DFT results

Formula & System & Theory & Integrated spin magnetization in the atom's Voronoi volume [electrons] \\
\hline
monoclinic hafnia & complex of Sr substituting for Hf and C substituting for O (Sr$_{Hf}$–C$_{O}$), charge -1, spin 1/2, on the O site with 3 Hf at a mean 2.08 Å, about C1 symmetry, nucleus: C with 1 O at 1.47 Å and 2 Hf at 2.15 to 2.25 Å, part of the defect and with the most spin & r²SCAN on HSE06 geometries & 0.713 \\